DFT results

Within LDA, a (010)-oriented CaAg surface in #63 (5.7 Å film) (remark: doubtful) is found to have an electronic DOS in a window of about ±0.2 eV centered on the Fermi energy of 0.627 states/eV per atom.

The (10-10) facet of yuanjiangite (AuSn) (7.5 Å film) was studied in PBEsol, where its electronic DOS in a window of about ±0.2 eV centered on the Fermi energy equals 0.575 states/eV per atom.

Within PBEsol, GaAlNAs in #156 is found to have an electronic DOS in a window of about ±0.2 eV centered on the Fermi energy of 0.146 states/eV per atom and a mean carrier speed at the Fermi energy of 4.144 10⁵ m/s.

VNbS4 in #65 was studied in PBE, where its electronic DOS in a window of about ±0.2 eV centered on the Fermi energy equals 0.649 states/eV per atom.